DFT results

r2SCAN+U run on Mo4O4(PO4)5 [Cc] finished: shear modulus = 31 GPa, modulus of elasticity in tension = 79 GPa
r²SCAN run on KNaNbO₅Sm [P4/nmm] finished: average volume per atom = 14.8 Å³ per atom
DD-r2SCANH with spin-orbit coupling run on chalcopyrite GeMgP₂ finished: difference between the lowest direct and fundamental band gaps (E_dir − Eg) in DD-r2SCANH = 0.00 eV
r²SCAN run on pyrochlore-type O₇Sc₂Si₂ finished: total magnetic moment per atom = 0.00 μB/atom